First-principles data

ωB97X-V gives the product complex for the gas-phase ligand-exchange reaction WOF<sub>4</sub> + AlH<sub>3</sub> → WH(O)F<sub>3</sub> + AlH<sub>2</sub>F (S = 0) a length of the additional F-Al bond between the two reactants of 1.88 Å, a Mayer bond order of the additional F–Al bond between the two reactants of 0.49 and a Hirshfeld fragment charge (first reactant) of -0.08 e. ωB97X-V predicts that the product complex for the gas-phase ligand-exchange reaction RuF5 + AlH(CH3)2 → RuHF4 + Al(CH3)2F (2S + 1 = 4) has a fluorine–aluminum interatomic distance (shorter additional reactant–reactant bond) of 1.81 Å, a MBO(F–Al) for the shorter additional inter-reactant bond of 0.59, a fluorine–aluminum interatomic distance (longer additional reactant–reactant bond) of 1.85 Å, a bond order (Mayer) of the longer extra fluorine–aluminum bond joining the two reactants of 0.54, a Hirshfeld fragment charge (first reactant) of -0.48 e and a sum of atomic spin populations over the first reactant of 2.05.